acetylacetone (enol) adsorbed on hydroxylated anatase TiO2(001), with 4.7 terminal OH per nm², coverage 0.78 per nm², intact | RPBE-D3//r2SCAN+rVV10 (remark: not checked against measurements; the real surface's reconstruction is left out) | binding energy to the surface (negative if bound) -0.76 eV
an antiparallel bilayer of HfSe2 in AbC CbA stacking, at -4% biaxial strain, sites lettered from the bottom, anions in capitals | optB86b-vdW (remark: not checked against measurements; rough, as the gap is nearly or fully closed; sensitive to the choice of valence shells) | energy difference relative to the AbC AcB stacking configuration 63.79 meV per unit cell | spacing of the atomic planes bounding the van der Waals gap 3.574 Å
fcc Cu Σ3(112)[11̄0] symmetrical tilt grain boundary with Co solute, solute on the Cu site 1.1 Å away from the interface plane, boundary area of 0.63 nm² per solute atom | r2SCAN (remark: this method missed its lab check) | E_seg vs. substitutional solute in bulk Cu (E_seg < 0: segregation favored) 0.06 eV
amorphous oxide of In and Ga in the atomic ratio 3:1, O atom (of those within 4 Å) whose 1s level changes most at an O vacancy (charge +2) | LAK on r2SCAN geometries (remark: such values missed their lab check; a learned potential made the glass; some sites include a lasting rearrangement of the glass) | mean magnitude of the ¹⁷O quadrupolar coupling constant C_Q over 16 sites 3.44 MHz | smallest magnitude of C_Q = e²qQ/h for ¹⁷O among 16 sites 1.68 MHz | ¹⁷O C_Q magnitude (max of 16 sites) 5.55 MHz | 1σ spread in the magnitude of C_Q(¹⁷O) across 16 sites 1.26 MHz | ¹⁷O C_Q magnitude (mean of the 5 sites with 2 In and 1 Ga neighbors) 4.43 MHz | ¹⁷O C_Q magnitude (mean of the 4 sites with 3 In and 1 Ga neighbors) 2.19 MHz
bare NiSi(010), in the setting Pnma, whose b is the shortest axis, F atom (bonded to Si of the surface) of reacted CH2F2 (split into CH2F (on Si) and F (on Si)), coverage 0.89 per nm² | r2SCAN on r2SCAN+rVV10 geometries (remark: the thin slab distorts; the surface is metastable, as it has a lower form; other products may be lower) | net Bader charge of the fluorine atom in the ground state -0.87 e | Bader charge of F with the core hole (hole charge included) -0.09 e | Bader electrons gained by the adsorbate upon core-hole creation (overestimates the charge transfer) 0.27
bare Ru(0001), reaction Ru(dmpd)2 → C14H21Ru* + H* (by C-H scission; Ru(dmpd)2 = bis(2,4-dimethylpentadienyl)ruthenium), 1.01 nm² cell | optB88-vdW//r2SCAN+rVV10 (remark: r2SCAN+rVV10 missed its lab check on barriers; crowded by its periodic images; the adsorbed molecule has a nearly broken bond) | ETS − EIS, with the adsorbed state as initial state (IS) 0.10 eV
O1-CoO₂ (P3̄m1) | r2SCAN+rVV10//rev-vdW-DF2 (remark: not checked against measurements; has imaginary modes; open d shells are described poorly without a U) | formation energy -1.1 eV/atom
germanium (100) surface in the 2×1 reconstruction with one hydrogen atom at each end of every dimer, etch step (*Ge)2(*GeH)GeH + H2O(g) → (*Ge)2(*GeH)Ge(OH) + H2(g) (H2O replacing H), in-plane cell area of 1.28 nm² | HSE06-D3(BJ)//r2SCAN+rVV10 with a ωB97M-V cluster correction (remark: r2SCAN+rVV10 missed its lab check on barriers) | E(TS) − E(adsorbed reactants) 2.09 eV | ETS (relative to separated reactants) 1.86 eV | reverse barrier from the adsorbed products 1.85 eV | overall barrier height (greatest energy of any state above any preceding one, desorption steps included) 2.09 eV
a-HfO₂ (6.7 OH/nm²), reaction O-H* + Ru(C6H6)(chd) → O-Ru(chd)(C6H6·H)* (Ru(C6H6)(chd) = (benzene)(1,3-cyclohexadiene)ruthenium), 1.19 nm² supercell, gas pressure 10 Pa | transition-state theory on r2SCAN+rVV10 (remark: this method missed its lab check on sticking probabilities; a lower path may exist; one patch of a glass that a learned potential made; with estimated vibrations) | log10 of the prefactor of the reaction from the adsorbed state in s⁻¹ at 250 °C 11.5 | log10[k(250 °C)/s⁻¹] for the adsorbed precursor state reacting -6.4
cyclo[CCHCHCHCH] adsorbed on Si-terminated NbSi2(10-12) | r2SCAN+rVV10//rev-vdW-DF2 (remark: the same calculation in rev-vdW-DF2 missed its lab check; the surface itself rearranges) | E_form using CH₄ gas and H₂ gas as references 5.62 eV
N_O in a-InGaZnO₄, O site, original bond lengths 1.89 Å (Ga), 2.07 Å (Zn), 2.13 Å (In), 2.15 Å (Zn) | r2SCAN (remark: a learned potential made the glass; not checked against measurements, and a related check on crystals missed; one site in one model) | transition level (+1/-1) above Ev 0.90 eV
gas-phase dissociative ionization e⁻ + ReO(NMe2) → ReO + NMe2⁺ + 2 e⁻ | r2SCAN-D4//ωB97X-D3(BJ) (remark: not checked against measurements; a ground state's spin is unsure; lacks the spin-orbit correction; the ion is taken intact, though it has a lower isomer) | 0 K thermochemical threshold energy 12.63 eV